Computed values

Calculations on the reaction SiCl3* → SiCl2* + Cl* (decomposition of an adsorbed fragment; the group's Cl moves to a surface Ge atom that is bonded to its site, and its Si atom bonds to a surface Ge atom that is bonded to its site) at neighbouring atoms of two dimers in one row (Ge-SiCl3 and Ge-Cl) on Ge(001)-(2×1) with no spectator adsorbates around the reaction site (2.56 nm² slab cell) with r2SCAN+rVV10 yield a R(Cl-Ge) in the transition-state geometry, new bond of 2.36 Å, a R(Si-Ge) in the transition-state geometry, new bond of 2.59 Å, a d(Si–Cl) at the TS (bond cleaved) of 2.51 Å and a lower bound on ν_imag at the transition state of 101 cm^-1.